Calculated properties

r²SCAN ΔSCF on r²SCAN+rVV10 geometries gives a surface Rh atom (bonded to 9 Rh, and to In of the adsorbate; level with the adsorbate-free surface's top heavy atom; one of 3 alike) beside reacted InCl3 (split into ClIn (on Rh) and 2 × Cl (on Rh)) on bare Rh(111) (coverage 1.01 per nm²) (remark: its lab check passed, but had no case like this; other products may be lower) a core-level Rh 3d5/2 binding energy (from the Fermi level, calibrated to one measured line) of 306.83 eV, a core-level Rh 3d5/2 binding-energy shift (relative to the substrate's own line) of -0.39 eV, an initial-state part of the Rh 3d5/2 shift (relative to the substrate's own line) of -0.49 eV and a final-state (screening) part of the Rh 3d5/2 shift (relative to the substrate's own line) of 0.10 eV.